Calculated properties

DFT (r2SCAN) predicts that the InCa (110) surface (space group Pm3̄m, cubic) has a surface energy σ of 0.69 J m-2.

r²SCAN+rVV10 gives the CaLi₂I₄ (201) surface (space group C2/m, monoclinic) a surface energy σ of 0.23 J m-2.

DFT (r2SCAN) predicts that the (010) surface of Mn12Fe17 (space group Fmm2) has a surface energy σ of 1.68 J m-2.

r²SCAN+rVV10 gives the ordered AuI₁.₅Cl₀.₅ (1̄11) surface (space group P1̄, triclinic) a surface energy σ of 0.17 J m-2.

DFT (r2SCAN) predicts that the Pd₂SrGe₂ (103) surface (space group I4/mmm, tetragonal) has a surface energy σ of 0.80 J m-2.

DFT (r2SCAN) predicts that the Mn₅B₃ (102) surface (space group I4/mcm, tetragonal) has a surface energy σ of 2.36 J m-2.

DFT (r2SCAN) gives the (211) surface of Hf2MoSi2 (space group P4/mbm) a surface energy σ of 2.28 J m-2.

DFT (r2SCAN) gives the ZnBaPF (100) surface (space group P4/nmm, tetragonal) a surface energy σ of 0.68 J m-2.

DFT (r2SCAN) gives the Y₅KS₈ (201̄) surface (space group C2/m, monoclinic) a surface energy σ of 0.38 J m-2.

DFT (r2SCAN) predicts that the AlFe₅Si₄ (010) surface (space group P2₁2₁2₁, orthorhombic) has a surface energy σ of 2.02 J m-2.

r²SCAN+rVV10 gives the MnSb₂F₁₂ (016) surface (space group P1̄, triclinic) a surface energy σ of 0.23 J m-2.

DFT (r2SCAN) predicts that the ZnNa₂Si₂O₆ (130) surface (space group Fdd2, orthorhombic) (remark: perhaps lowered by a distortion) has a surface energy σ of 1.19 J m-2.

DFT (r2SCAN) predicts that the InNaSe₂ (101̄1) surface (space group R3̄m, rhombohedral) has a surface energy σ of 0.40 J m-2.

DFT (r2SCAN) gives the ordered Mg₃.₇₅Hg₀.₂₅In (112) surface (space group P4/mmm, tetragonal) a surface energy σ of 0.68 J m-2.

DFT (r2SCAN) predicts that the (101) surface of BaCu4S3 (space group Pnma) has a surface energy σ of 0.47 J m-2.

r²SCAN+rVV10 predicts that the Ca₃As₂O₈ (112̄6) surface (space group R3̄m, rhombohedral) has a surface energy σ of 1.00 J m-2.

DFT (r2SCAN) predicts that the (101) surface of Nb4V2Si5 (space group Ibam) has a surface energy σ of 2.31 J m-2.

DFT (r2SCAN) gives the (015) surface of HfTaB2 (space group Amm2) a surface energy σ of 3.15 J m-2.

DFT (r2SCAN) predicts that the D03 GaFe₃ (110) surface has a surface energy σ of 1.87 J m-2.

DFT (r2SCAN) gives the Zr₅S₂ (111) surface (space group C2/c, monoclinic) a surface energy σ of 1.54 J m-2.

DFT (r2SCAN) predicts that the Ta₂FeS₆ (001) surface (space group Cm, monoclinic) (no spin) has a surface energy σ of 0.04 J m-2.

DFT (r2SCAN) predicts that the WSc₂O₆ (201) surface (space group P4₂/mnm, tetragonal) has a surface energy σ of 1.21 J m-2.

DFT (r2SCAN) gives the Mg₄NaAs₃ (101̄4) surface (space group R3̄m, rhombohedral) a surface energy σ of 0.54 J m-2.

r²SCAN+rVV10 predicts that the beta-Na₂S₂ (101̄0) surface (space group P6₃/mmc, hexagonal) has a surface energy σ of 0.43 J m-2.

DFT (r2SCAN) predicts that the TlSe-type In₀.₅Ga₀.₅Se (110) surface has a surface energy σ of 0.12 J m-2.

DFT (r2SCAN) predicts that the TaGe (201) surface (space group P2₁3, cubic) has a surface energy σ of 2.06 J m-2.

DFT (r2SCAN) gives the AlCo₄Fe (112̄) surface (space group C2/m, monoclinic) a surface energy σ of 2.37 J m-2.

DFT (r2SCAN) predicts that the CuLa₄LiO₈ (110) surface (space group Cmmm, orthorhombic) has a surface energy σ of 0.98 J m-2.

DFT (r2SCAN) gives the Nb₇Zr (011̄5) surface (space group R3̄m, rhombohedral) a surface energy σ of 2.24 J m-2.

DFT (r2SCAN) gives the AlPSe₂S₂ (001) surface (space group C2, monoclinic) a surface energy σ of 0.04 J m-2.

DFT (r2SCAN) predicts that the VZn₂O₄ (121) surface (space group Imma, orthorhombic) has a surface energy σ of 1.09 J m-2.

r²SCAN+U gives the Mn₃Mg₂O₈ (101̄3) surface (space group P6₃mc, hexagonal) (remark: may be polar) a surface energy σ of 1.45 J m-2.